Calculated properties

With LAK on r2SCAN geometries, we obtain for Se-doped SnO₂ (P42/mnm, 3.12% of O sites substituted, 1.7×10²¹ cm⁻³) (periodic array of neutral dopants, at the undoped r2SCAN lattice, site symmetry m, no spin-orbit coupling) (remark: not checked against measurements; another form is close in energy, and other methods may prefer it) a calculated mean position of the Se p gap level above E_VBM of 0.75 eV, a calculated lower bound of the Se p defect band in the gap, referenced to the VB edge of 0.72 eV, a calculated top of the Se p level in the gap, above the valence band edge of 0.79 eV, a fractional occupation of the Se p impurity level within the gap of 100 % and a share on Se of the Se p level in the gap of 45 %.